Simulation summary

According to HSE06 at r2SCAN's lattice, Zn on Cu's site next to interstitial H in Cu2O [Pn-3m] (charge 0, C1 but nearly Cs symmetry, local vibrational mode: the highest of 3, mainly a stretch of Zn-H) (remark: the structure may be metastable in r2SCAN) has a harmonic wavenumber of 1602 cm⁻¹.

According to r2SCAN+rVV10 on rev-vdW-DF2 geometries, an ordered monolayer of the carboxylic acid C5H10O2 (R-COOH → RCOO* + ½ H2, R = butyl) on clean (001) surface of tetragonal, β-Mo2N-structured W2N (3.64 molecules/nm², 2 per cell) (remark: this kind of calculation missed its lab check; such changes were mostly too negative) has a work function change upon coating of -1.43 eV.

At the r2SCAN meta-GGA level, a Zn atom (bonded to 4 O at 1.95 to 2.02 Å) in amorphous oxide with a metal composition of In:Ga:Zn = 1:1:4 (defect-free quenched configuration #5) (remark: such values missed their lab check; a learned potential made the glass) shows a C_Q(⁶⁷Zn) of -8.6 MHz and a quadrupolar asymmetry of 0.83.

According to HSE06-D3(BJ)//r2SCAN+rVV10 with a CCSD(T) cluster correction, the etch step (*NH)Si(CH3)3 + HF(g) + H2O(g) → *NH2 + H2O(g) + SiF(CH3)3(g) (HF breaking the last Si-N back bond, with H2O as the proton's relay) on α-cristobalite SiO2(101) with 4.9 single silanols per nm² (1.63 nm² cell) (remark: not checked against measurements) has an overall reaction energy (isolated reactants to isolated products) of -0.38 eV and a final-state energy relative to the separated reactants (products still adsorbed) of -1.56 eV.

According to RPBE + dilute-defect thermodynamics, one extra Mo atom in molybdenum silicide (Mo3Si) [Pm-3n] (on a Si site, having kicked out the Si atom) (remark: not checked against measurements) has a low-temperature effective formation energy at exact stoichiometry of 7.28 eV.

At the r2SCAN+rVV10 on rev-vdW-DF2 geometries level, an ordered monolayer of the phosphonic acid C2H7O3P (R-PO(OH)2 → RPO3H* + ½ H2, R = ethyl) on bare Pt(111) substrate (remark: not checked against measurements; a small difference, which magnifies errors) shows a reaction energy per additional molecule as coverage goes from 3.75 to 4.28 nm⁻² (negative if favourable) of -0.9 eV.

According to harmonic transition-state theory on RPBE//rev-vdW-DF2, the reaction Rh(MeCp)* → Rh(cyclo[C(CH2)CHCHCHCH])* + H* on Rh(100) (remark: an adsorbate's ring lies on the surface, and has nearly left its metal; the barrier may be too low, as DFT didn't follow the whole path) has a base-10 logarithm of the per-site reverse rate constant in s⁻¹ at 300 °C and unit coverages of 4.9.

According to HISS, In_P near the Al2O3/In-terminated InP(001) interface (7.8 Å into the InP from interface 2, the lower cation-terminated (001) face of InP against Al2O3, at a site bonded to 4 In) (remark: one site in one model; shallow levels aren't counted; includes a wider rearrangement of the stack; its depth differs with its charge) has a thermodynamically stable charge state for EF at the InP valence band maximum of 4 e and a most stable defect charge when the Fermi energy is at the bottom of the InP conduction band of -2 e.